Simulation summary

CaTeO<sub>4</sub> (I4<sub>1</sub>/a, no. 88)
functional: r2SCAN meta-GGA
energy above the convex hull: 56 meV/atom
cohesive energy (E<sub>coh</sub>): 4.53 eV/atom
calculated density: 4.87 g/cm3
ΔH<sub>f</sub> (incl. SOC): -1.897 eV/atom

sodium silver nickel chloride Na<sub>2</sub>Ag<sub>2</sub>NiCl<sub>6</sub> (C2/m, no. 12)
functional: r2SCAN+U+rVV10
magnetization M: 0.0 μB per atom

K2MgCdSb2 (P-4m2)
functional: r2SCAN+rVV10
size of the Mg NMR quadrupolar coupling C<sub>Q</sub>: 0.936 MHz
highest Mg NQR frequency: 0.281 MHz
V<sub>zz</sub> at the Cd nucleus: 0.40 ×10²¹ V/m²
cadmium electric field gradient (EFG) asymmetry parameter: 0.00
V<sub>zz</sub> at the Sb nucleus: -10.3 ×10²¹ V/m²
antimony electric field gradient (EFG) asymmetry parameter: 0.64

La2RuSi3 (Fmmm)
functional: r2SCAN meta-GGA
ε″ (interband, 3 eV): 15
ε″ (interband, 5 eV): 10